Crystal	Space group	Functional	Remark	Result	lab value
Ge2Pt5	C2/c, #15	DFT-r2SCAN	-	E_form -0.36 eV/atom	-
(201) Dy2InPd2 surface	P4/mbm, #127	DFT-r2SCAN	-	surface energy σ 1.14 J m-2	-
pyrochlore Lu2Ti2O7	Fd-3m	DFT-r2SCAN	-	shear modulus G 112 GPa; Young's modulus of elasticity 284 GPa	-
(010) Ag2O4SiZn surface	Pc, #7	DFT-r2SCAN	-	surface energy σ 0.64 J m-2	-
InSbSe	P21/m	MPB, on r²SCAN+rVV10 with the gap of HSE06	-	minimum pitch between two waveguides at 1550 nm 982 nm	-
δ-AuSn	P6_3/mmc, #194	DFT (LDA)	-	bulk modulus B 99 GPa	-
Fe2Zn	I4/mmm, #139	r²SCAN+rVV10, for the best-conducting or the mean polarisation	above a zero of ε1 at 5.24 eV that is too damped to count	lowest plasmon energy (best-conducting or mean polarization) 15.02 eV	-
BNb2Ru6	Fm-3m, #225	DFT-r2SCAN	-	bulk modulus B 290 GPa	-
BaTi2O5	Pnma	DFT-r2SCAN	-	shear modulus G 55 GPa; Young's modulus of elasticity 142 GPa	-
Co3Sn4	C2/m	DFT-r2SCAN	-	theoretical bandgap 0.00 eV	-
digallium tritelluride (Ga2Te3)	Cc, #9	r²SCAN+rVV10	-	E_form -0.38 eV/atom	Ga2Te3 (α, F-43m): formation enthalpy = -239 kJ/mol
(10-11) Co5Ga4Mn surface	R-3m, #166	DFT-r2SCAN	-	E_vac − EF 4.53 eV	-